First-principles data

| Formula | Space group | System | Theory | Remark | Result |
|---|---|---|---|---|---|
| strontium lead tin oxide (Sr2PbSn3O6) | - | two-dimensional crystal | BLYP | doubtful | IP 1.48 eV |
| IrNiGeSi(110) surface | Pmm2 | 6.8 Å film | r2SCAN | - | E_surf 1.02 J m-2 |
| CaF2-type nickel disilicide(111) surface | - | 15.6 Å film | PBEsol | - | electronic density of states near the Fermi level (within about 0.2 eV) 0.319 states/eV per atom |
| scandium aluminum nitride (Sc3Al2N5) | Immm | (010) slab, 4.4 Å film | PBE | - | E_vac − E_CBM 2.53 eV |
| θ-Al2Cu(100) surface | I4/mcm | 12.0 Å film | PBEsol | - | E_surf 1.56 J m-2 |
| thortveitite (scandium disilicate) | - | (110) slab, 5.1 Å film | WC | - | calculated energy band gap 3.68 eV |
| CuPt-ordered InGaSb2(11-20) surface | - | 4.4 Å film | PBEsol | - | IP 4.71 eV |
| lithium titanium sulfide (LiTi3S6) | P-3m1 | - | GFN1-xTB (tight binding) | doubtful: it relaxed to a cell whose proportions differ from the given one's by over 8% | electronic density of states near the Fermi level (within about 0.4 eV) 0.822 states/eV per atom |